Q: What does r2SCAN give for tetragonal ZnNi₄Y₂As₃ (P-4m2)?
A: The mean interband ε″ (800–2500 nm) is 26.

Task: estimate the r²SCAN+U result for orthorhombic FeLi₃Cs₂O₄ (Ibam).
Answer: NN Fe–O separation 1.90 Å, NN Li–O separation 1.99 Å and NN Cs–O separation 3.24 Å

Task: estimate the r2SCAN result for orthorhombic Ir₆Hf₅Mg (Immm).
Answer: ε″ (interband, 3 eV) 16 and ε″ (interband, 5 eV) 13

Task: estimate the r²SCAN+U result for trigonal NiZn₂Rb₃F₉ (P-3m1).
Answer: atomic volume 13.7 Å³ per atom

Task: estimate the r2SCAN result for tetragonal Zn₅Ni₄Fe (P4/mmm).
Answer: shear modulus 67.7 GPa, Young's modulus 178 GPa, Poisson ratio 0.31, mass density 8.70 g/cm³, B 160 GPa and universal anisotropy index A^U 2.2

Q: What does r²SCAN+U give for monoclinic EuCuC₂O₆ (C2/c)?
A: The Cu-site V_zz is -1.26 ×10²¹ V/m², the quadrupole asymmetry parameter for copper is 0.83, the Cu quadrupolar coupling constant C_Q (absolute value) is 6.71 MHz, the highest Cu NQR frequency is 3.72 MHz, the C-site V_zz is 2.91 ×10²¹ V/m² and the quadrupole asymmetry parameter for carbon is 0.21.

Task: estimate the r²SCAN+rVV10 result for orthorhombic Au₂SiS₃ (Pnnm).
Answer: m_dh* 0.84 m_e, N_V (300 K) 1.9e+19 cm⁻³ and ΔE(VB1–VB2) 0.33 eV

Q: What does r2SCAN give for hexagonal Al₅Mg₃ (P6₃/mmc)?
A: The Al 3p projected DOS at the Fermi level (states/eV per Al atom) is 0.27.